First-principles data

Formula  Symmetry  System  Functional  Result
α-NaS  P-62m, #189  Cl substitutional on S (site 2 of 2), x_Cl = 5.56%  PBEsol  cell parameter a 7.496 Å; unit-cell edge length c 5.444 Å; ⟨dNN⟩ at the dopant site 2.808 Å; relative change in volume per atom 0.824 %
K6BiSbS8  Cm  -  PBE  cell parameter a 11.57 Å; lattice constant b 10.93 Å; unit-cell edge length c 7.859 Å; lattice angle β of the conventional cell 90.14 degrees